[PBEsol] LuTe (No. 225), on the lattice of LaTe: DOS near E_F (about ±0.2 eV) = 0.860 states/eV per atom, avg. Fermi velocity v_F = 6.102 10⁵ m/s
[PBE] MnIr (No. 123): DOS near E_F (about ±0.2 eV) = 0.911 states/eV per atom, avg. Fermi velocity v_F = 5.150 10⁵ m/s, electron spin polarization in an energy window around E_F = 16.89 %
[SCAN] CoFeN2 (P-4m2): DOS near E_F (about ±0.2 eV) = 0.598 states/eV per atom, avg. Fermi velocity v_F = 3.257 10⁵ m/s
[PBEsol] WMoB8 (No. 12), +2.4% uniaxial strain along [001], other dimensions held: DOS near E_F (about ±0.2 eV) = 0.102 states/eV per atom, energy difference ΔE with respect to the unstrained lattice = 10.44 meV/atom, tension-positive uniaxial stress = 16.26 GPa
[LDA] VCuSSe (No. 25), -1% biaxial strain in the (001) plane: DOS near E_F (about ±0.2 eV) = 0.453 states/eV per atom, avg. Fermi velocity v_F = 2.510 10⁵ m/s, electron spin polarization in an energy window around E_F = 98.59 %, largest single-site spin moment (m_max) = 2.193 μ_B, energy difference ΔE with respect to the unstrained lattice = 0.940 meV/atom, average in-plane stress (tensile positive) = -0.743 GPa
[PBE] NiPdPtRu3 (No. 25): DOS near E_F (about ±0.2 eV) = 1.524 states/eV per atom
[PBE] BiRuZr (No. 189), at 2 GPa: DOS near E_F (about ±0.2 eV) = 0.665 states/eV per atom
[LDA] NbV (Pm-3m), on the lattice of NbW: DOS near E_F (about ±0.2 eV) = 1.922 states/eV per atom, avg. Fermi velocity v_F = 3.819 10⁵ m/s